First-principles data

CF3(ads) on surface-fluorinated monoclinic-phase HfO2(-111) with 18.3 F per 100 Å², coverage 0.76 per nm², intact
functional: r²SCAN+rVV10
remark: the surface is metastable, as it has a lower form
d_min(F_ads···Hf_surf), nonbonded: 3.03 angstrom
largest-magnitude change in C-F bond length on adsorption (signed): 0.020 angstrom